According to r²SCAN, Na3BaCa2P2Sb (space group Amm2) has a mean distance from Ca to its 15 nearest neighbours of 3.567 Å.